Computed values

| Crystal | Space group | Case | Functional | Calculated energy band gap [eV] | experiment |
|---|---|---|---|---|---|
| manganese thiophosphate | C2/m | +0.75% [010] uniaxial strain | DFT (LDA) | 1.04 | unstrained MnPS3 (monoclinic, C2/m): band gap = 3.0 eV |
| gallium mononitride | - | - | GW (G0W0 from PBE) | 3.12 | band gap = 3.3 eV (wurtzite) |